Formula & Symmetry & Case & Method & Remark & Result \\
\hline
YNbO4 (yttrium niobate) & P2_1 & under biaxial strain of -2.4% in the (100) plane, other dimensions fixed & MACE-MPA-0 (machine-learned potential) & - & energy relative to the unstrained structure 15.44 meV atom⁻¹; average in-plane stress (tensile positive) -8.397 GPa \\
AlInSb2 & R3m & +2.25% [1-100]/[0001] shear strain & r²SCAN & - & energy relative to the unstrained structure 1.203 meV atom⁻¹; shear stress 0.526 GPa \\
Sr2ZrSnO6 & I4/m & +2.25% biaxial strain in the (001) plane, other dimensions held & PBEsol & - & energy relative to the unstrained structure 13.36 meV atom⁻¹; average in-plane stress (tensile positive) 7.016 GPa \\
GeSi9C2 & Pm & +2% strain applied along the [100] axis & PET-OMAD-S (machine-learned potential) & - & energy relative to the unstrained structure 3.255 meV atom⁻¹; axial stress under uniaxial loading (tensile positive) 3.143 GPa \\
CaMnSi & P4/nmm & +1.5% uniaxial strain along [001] & MACE-MPA-0 (machine-learned potential) & doubtful: it relaxed to a cell whose proportions differ from the given one's by over 8% & energy relative to the unstrained structure 0.254 meV atom⁻¹; axial stress under uniaxial loading (tensile positive) 0.287 GPa \\
MoTiBa2O6 & P4/mmm & under biaxial strain of -1.5% in the (001) plane, other dimensions fixed & PET-OMAD-S (machine-learned potential) & - & energy relative to the unstrained structure 8.276 meV atom⁻¹; average in-plane stress (tensile positive) -7.218 GPa \\
Ga2AlN3 & P3m1 & +3% biaxial strain in the (0001) plane, other dimensions held & PET-MAD-S 1.6 (machine-learned potential) & - & energy relative to the unstrained structure 29.38 meV atom⁻¹; average in-plane stress (tensile positive) 13.34 GPa \\
Al4PSb3 & P-4m2 & +1.5% shear strain between [001] and [110] & PET-MAD-S 1.6 (machine-learned potential) & - & energy relative to the unstrained structure 0.695 meV atom⁻¹; shear stress 0.597 GPa \\
Sn5SSe2Te2 & Imm2 & biaxially strained by +2% in the (100) plane & PBEsol & - & energy relative to the unstrained structure 5.389 meV atom⁻¹; average in-plane stress (tensile positive) 1.544 GPa \\
AlCuCl2Br2 & Cm & +1% strain applied along the [010] axis & PET-OMat-S+D3(BJ) (machine-learned potential) & - & energy relative to the unstrained structure 0.483 meV atom⁻¹; axial stress under uniaxial loading (tensile positive) 0.662 GPa \\
TiNbSn2O6 & I4mm & biaxially strained by +3% in the (001) plane & PBEsol & doubtful & energy relative to the unstrained structure 11.74 meV atom⁻¹ \\
SnGeSi6 & Amm2 & -1.6% strain applied along the [010] axis & GFN1-xTB (tight binding) & - & energy relative to the unstrained structure 1.917 meV atom⁻¹; axial stress under uniaxial loading (tensile positive) -1.703 GPa \\
Fe8MoW3 & P3m1 & biaxially strained by +1% in the (10-10) plane & SevenNet-0 (machine-learned potential) & - & energy relative to the unstrained structure 2.843 meV atom⁻¹; average in-plane stress (tensile positive) 3.678 GPa \\
10H-silicon carbide & P3m1 & uniaxial ε_[0001] = +2%, ε⊥ = 0 & SevenNet-0 (machine-learned potential) & - & energy relative to the unstrained structure 5.383 meV atom⁻¹; axial stress under uniaxial loading (tensile positive) 8.109 GPa \\
ZrGeO4 (zirconium germanate) & Cmmm & +1% strain applied along the [100] axis & rigid-ion Morse (force field) & - & energy relative to the unstrained structure 1.205 meV atom⁻¹; axial stress under uniaxial loading (tensile positive) 3.472 GPa \\
In3PAsBi & Pm & under biaxial strain of +1.6% in the (001) plane, other dimensions fixed & PBE & - & energy relative to the unstrained structure 4.882 meV atom⁻¹; average in-plane stress (tensile positive) 1.502 GPa \\
Zn7MgO8 & C2/m & under biaxial strain of +1% in the (001) plane, other dimensions fixed & PBEsol & - & energy relative to the unstrained structure 2.179 meV atom⁻¹; average in-plane stress (tensile positive) 3.909 GPa \\
NiCoVSi3 & R3m & +3.6% strain applied along the [0001] axis & PET-OMat-S (machine-learned potential) & - & energy relative to the unstrained structure 9.462 meV atom⁻¹; axial stress under uniaxial loading (tensile positive) 6.321 GPa \\
Al3P2As & P3m1 & +4.5% [1-100]/[11-20] shear strain & PET-MAD-S 1.6 (machine-learned potential) & - & energy relative to the unstrained structure 6.228 meV atom⁻¹; shear stress 2.149 GPa \\
Ga6NP5 & C222 & biaxially strained by +2.4% in the (001) plane & GFN1-xTB (tight binding) & - & energy relative to the unstrained structure 7.810 meV atom⁻¹; average in-plane stress (tensile positive) 2.439 GPa \\
Ga2PAs & P-4m2 & +1.5% [110]/[001] shear strain & PBE & - & energy relative to the unstrained structure 0.897 meV atom⁻¹; shear stress 0.857 GPa \\
TiSiO4 & Cmmm & -2.25% biaxial strain in the (010) plane, other dimensions held & PBEsol & - & energy relative to the unstrained structure 24.85 meV atom⁻¹; average in-plane stress (tensile positive) -19.93 GPa \\
Ga2InP3 & P3m1 & -3% strain applied along the [0001] axis & GFN1-xTB (tight binding) & - & energy relative to the unstrained structure 7.723 meV atom⁻¹; axial stress under uniaxial loading (tensile positive) -3.553 GPa \\
Si2GeO6 & C222 & under biaxial strain of +1.6% in the (001) plane, other dimensions fixed & PBEsol & - & energy relative to the unstrained structure 5.095 meV atom⁻¹; average in-plane stress (tensile positive) 3.822 GPa \\
Sn8CuAu & C222 & +1% strain applied along the [100] axis & MACE-MPA-0 (machine-learned potential) & - & energy relative to the unstrained structure 0.293 meV atom⁻¹; axial stress under uniaxial loading (tensile positive) 0.371 GPa \\
NiFeP2Br2 & Pm & under biaxial strain of -3.6% in the (001) plane, other dimensions fixed & PET-OMat-S (machine-learned potential) & - & energy relative to the unstrained structure 20.92 meV atom⁻¹; average in-plane stress (tensile positive) -5.535 GPa \\
PbTiBr6 & - & sheet, +3.2% uniaxial strain along a shortest lattice vector & MACE-MPA-0 (machine-learned potential) & - & energy relative to the unstrained structure 1.335 meV atom⁻¹; uniaxial stress (tension positive) 0.232 N/m \\
HfZrO4 (HZO) & P-4m2 & -1% strain applied along the [100] axis & PBE & - & energy relative to the unstrained structure 0.756 meV atom⁻¹; axial stress under uniaxial loading (tensile positive) -2.100 GPa \\
KMgH3 (potassium magnesium hydride) & Pm-3m & biaxially strained by +0.75% in the (001) plane & r²SCAN & - & energy relative to the unstrained structure 0.256 meV atom⁻¹; average in-plane stress (tensile positive) 0.598 GPa \\
SnS2 (tin disulfide) & Fd-3m & biaxially strained by +2.25% in the (001) plane & PBE & - & energy relative to the unstrained structure 4.391 meV atom⁻¹; average in-plane stress (tensile positive) 1.272 GPa \\
MoW2Si6 & C2/m & -1.2% strain applied along the [001] axis & SevenNet-l3i5 (machine-learned potential) & - & energy relative to the unstrained structure 0.763 meV atom⁻¹; axial stress under uniaxial loading (tensile positive) -1.453 GPa \\
hcp Ag & P63/mmc & -0.75% biaxial strain in the (11-20) plane & SevenNet-0 (machine-learned potential) & - & energy relative to the unstrained structure 0.544 meV atom⁻¹; average in-plane stress (tensile positive) -0.640 GPa \\